DFT results

With RPBE on r2SCAN geometries, we obtain for one impact of a neutral 25 eV Ar atom on hydrogen-terminated silicon (111) surface with one H on each topmost atom (perpendicular incidence, path 1.72 Å from H lying 1.5 Å above the top and 1.72 Å from Si lying at the top itself, slab temperature 0 K) (remark: not checked against measurements; a longer run might end differently; one trajectory, not a mean) an energy of the relaxed slab containing the Ar, plus the ejecta at rest, minus that of the untouched slab and the free projectile of 6.93 eV.